DFT results

cubic WO3 (Pm-3m, no. 221), +1% biaxial strain parallel to (001)
functional: DFT-PBE
lowest optical phonon at the zone centre (negative if imaginary): -347.1 cm⁻¹

MgBe2As2 (P-3m1)
functional: SCAN
lowest optical phonon at the zone centre (negative if imaginary): 103.7 cm⁻¹

cubic Mg2Pb (Fm-3m, no. 225), same cell size and shape as Mg2Sn
functional: DFT-r2SCAN
lowest optical phonon at the zone centre (negative if imaginary): 186.3 cm⁻¹

cubic Na2PtCl6 (Fm-3m, no. 225)
functional: DFT-PBEsol
lowest optical phonon at the zone centre (negative if imaginary): -81.01 cm⁻¹
mean electronic relative permittivity: 3.620
long-wavelength refractive index (mean over directions): 1.903
birefringence (extraordinary less ordinary index): 0.000

LiAlCl4 (P-42c)
functional: DFT-PBEsol
lowest optical phonon at the zone centre (negative if imaginary): 44.22 cm⁻¹

Mn2ZrTiO6 (R3)
functional: rigid-ion Morse (force field)
lowest optical phonon at the zone centre (negative if imaginary): 162.9 cm⁻¹

B2NP (R3m), +1.6% biaxial strain in the (11-20) plane, other dimensions held
functional: DFT (LDA)
lowest optical phonon at the zone centre (negative if imaginary): 303.8 cm⁻¹

trigonal InGaAlN3 (P3m1, no. 156)
functional: PET-OMat-S (machine-learned potential)
lowest optical phonon at the zone centre (negative if imaginary): 92.13 cm⁻¹

tetragonal ordered SnS0.8Te0.2 (I4/m, no. 87)
functional: SevenNet-l3i5 (machine-learned potential)
lowest optical phonon at the zone centre (negative if imaginary): -85.99 cm⁻¹

trigonal GaAl2P2As (P3m1, no. 156)
functional: DFT-PBEsol
lowest optical phonon at the zone centre (negative if imaginary): 67.68 cm⁻¹
mean electronic relative permittivity: 9.562
long-wavelength refractive index (mean over directions): 3.092

tetragonal Cs3NbO8 (I-42m, no. 121)
functional: DFT-r2SCAN
lowest optical phonon at the zone centre (negative if imaginary): 41.10 cm⁻¹
mean electronic relative permittivity: 2.811
long-wavelength refractive index (mean over directions): 1.677
birefringence (extraordinary less ordinary index): 0.002

PbSi4CGe4 (R3m)
functional: MACE-MPA-0 (machine-learned potential)
lowest optical phonon at the zone centre (negative if imaginary): 18.99 cm⁻¹

trigonal In3Ga2AlN6 (P3m1, no. 156)
functional: GFN1-xTB (tight binding)
lowest optical phonon at the zone centre (negative if imaginary): 39.59 cm⁻¹

monoclinic HfSSe (P2/m, no. 10)
functional: PBE+D3(BJ)
lowest optical phonon at the zone centre (negative if imaginary): 58.28 cm⁻¹

wurtzite MgTe (P63mc, no. 186), +1% biaxial strain parallel to (11-20)
functional: DFT-PBEsol
lowest optical phonon at the zone centre (negative if imaginary): 36.74 cm⁻¹
mean electronic relative permittivity: 5.574

rhombohedral SnGeC3 (R3m, no. 160)
functional: PET-OMat-S (machine-learned potential)
lowest optical phonon at the zone centre (negative if imaginary): 65.60 cm⁻¹

t-ZrO2, uniaxial strain ∥ [001]: +2.4%
functional: MACE-MPA-0 (machine-learned potential)
lowest optical phonon at the zone centre (negative if imaginary): -53.53 cm⁻¹

orthorhombic ordered Mg0.5Hg0.5Se0.25Te0.75 (Pmm2, no. 25)
functional: SevenNet-0 (machine-learned potential)
lowest optical phonon at the zone centre (negative if imaginary): 24.81 cm⁻¹

cubic MgLi2Sn (Fm-3m, no. 225)
functional: PET-OMat-S (machine-learned potential)
lowest optical phonon at the zone centre (negative if imaginary): 132.2 cm⁻¹

rhombohedral Zn2SnHfO6 (R3, no. 146)
functional: MACE-MPA-0 (machine-learned potential)
lowest optical phonon at the zone centre (negative if imaginary): 37.45 cm⁻¹

cubic Hf3GeO8 (P-43m, no. 215)
functional: DFT-PBEsol
lowest optical phonon at the zone centre (negative if imaginary): 107.7 cm⁻¹
mean electronic relative permittivity: 5.016
long-wavelength refractive index (mean over directions): 2.240
birefringence (extraordinary less ordinary index): 0.000

cubic ordered Rb0.5K0.5CaF3 (Fm-3m, no. 225)
functional: vdW-DF2
lowest optical phonon at the zone centre (negative if imaginary): -84.04 cm⁻¹

trigonal LiAuB2C2 (P-3m1, no. 164)
functional: MACE-MPA-0 (machine-learned potential)
remark: doubtful: it relaxed to a cell whose proportions differ from the given one's by over 8%
lowest optical phonon at the zone centre (negative if imaginary): 17.08 cm⁻¹

cubic Sr2VMoO6 (Fm-3m, no. 225)
functional: DFT-PBEsol
remark: not the ground state; doubtful
lowest optical phonon at the zone centre (negative if imaginary): 85.29 cm⁻¹